Simulation summary

Co2NiIn3 (I4/mmm), I4/mmm-ordered, unlike-pair fraction 67% by MS1 (remark: doubtful: it includes the strain energy of another functional's geometry) -> ΔEf -0.02 eV atom⁻¹